First-principles data

LDA on r2SCAN+rVV10 geometries predicts that a shorted capacitor of wurtzite Al0.67Sc0.33N (0001) between Pt(111) electrodes (8 cation planes thick, ordered alloy with zigzag chains of the rarer cation, fcc Pt strained to fit the film, abrupt single-domain model, polarized from bottom to top, with one added H atom in the top electrode, one per 55 Å², neutral cell) (remark: not checked against measurements) has a hydrogen insertion energy referenced to H2 at 0 K, uncorrected of -0.22 eV.
spin-polarized r2SCAN+rVV10 on geometries relaxed without spin predicts that a shorted capacitor of polar (Pca21) Hf0.5Zr0.5O2 (001) between Ti-ended TiN(111) electrodes (8 cation planes thick, ordered alloy, rock-salt TiN strained to fit the film, abrupt single-domain model, polarization counted from cubic fluorite, polarized from bottom to top, with one added H atom between cation planes 1 and 2 from the bottom, one per 79 Å², neutral cell) (remark: not checked against measurements; the defect may be spread over several sites; the film became distorted at an interface) has a hydrogen insertion energy referenced to H2 at 0 K, uncorrected of 0.17 eV.
r2SCAN+rVV10 gives the Mo/o-Hf0.5Zr0.5O2/Mo stack in short circuit ((001)-oriented Pca2_1 film, (110)-oriented metal) (8 cation planes, ordered alloy, strained bcc molybdenum electrodes, atomically sharp interfaces, single domain, cubic-fluorite-referenced polarization pointing from the bottom to the top electrode, one additional H atom between cation planes 5 and 6 from the bottom, areal density one per 79 Å², net charge zero) (remark: not checked against measurements; includes a change in the film far from the defect) a hydrogen insertion energy referenced to H2 at 0 K, uncorrected of 1.22 eV.